First-principles data

Task: estimate the r2SCAN molecular dynamics result for the recoil ejection of Hf from the surface of HfO$_2$(-111) in its monoclinic phase, terminated by 2.3 terminal and 2.3 bridging OH per square nanometre, with OH then replaced by F at a density of 4.6 per square nanometre (kick along the outward normal to the Hf atom, which has 5 Hf-O and 2 Hf-F bonds to the surface and lies 1.19 Å below the highest atom, 1.31 nm² cell at 0 K, one trajectory after a recoil of 22.85 eV, the departing fragment being the kicked atoms with any ligands that hung on them, less any that have broken away).
Answer: rise of the departing fragment (at 10.35 fs) 0.51 Å, rise of the departing fragment (at 22.14 fs) 1.04 Å, rise of the departing fragment (at 35.44 fs) 1.57 Å, rise of the departing fragment (at 48.32 fs) 2.02 Å, rise of the departing fragment (at 67.9 fs) 2.54 Å and rise of the departing fragment (at 95.57 fs) 3.02 Å